First-principles data

PBE0-D3(BJ)//ωB97X-D3(BJ) predicts that the gas-phase reaction e + AsH2(SiH3) → AsH(SiH3) + H⁺ + 2e (remark: not checked against measurements) has a reaction threshold energy from thermochemistry at 0 K of 16.65 eV. LAK on r2SCAN geometries predicts that a Ga atom (neighbours O at 1.82, 1.82, 1.89 and 2.02 Å; nearest metal Zn at 2.84 Å; 4.64 Å from the defect) at an O vacancy holding one H (charge 0; as H on metal; the missing O was bonded to 2 Ga and 1 Zn; nearest metals Ga at 1.8 Å, Ga at 2.1 Å, Zn at 2.4 Å, Ga at 3.6 Å and Ga at 3.6 Å) in a-GaZnO (Ga:Zn = 2:1) (remark: a learned potential made the glass; it may ionize in a larger cell; this form is never the stable one in HSE06) has a s contribution to the local spin moment in the PAW sphere of 0.010 electrons, a p-orbital spin population in the atom's PAW sphere of 0.005 electrons and a d-projected spin population within the atomic PAW sphere of 0.000 electrons. ωB97M-V//ωB97X-D3(BJ) gives the gas-phase dissociative ionization e⁻ + SiMe3(CF3) → SiMe2(CF3)⁺ + CH3 + 2 e⁻ (remark: not checked against measurements) a reaction threshold energy from thermochemistry at 0 K of 11.21 eV. RPBE on rescaled rev-vdW-DF2 geometries gives one arsenic atom incorporated on the aluminum sublattice of RhAl at 2.2 Å below the Al/Rh-terminated (110) face (remark: the same calculation in rev-vdW-DF2 missed its lab check on pure metals) a substitutional impurity formation energy (μ_As set by gaseous AsH3 minus 3/2 H2, μ_Al by bulk solid Al) of 1.71 eV and a ΔE_seg (this site minus the equivalent site at 4.3 Å depth) of -0.52 eV.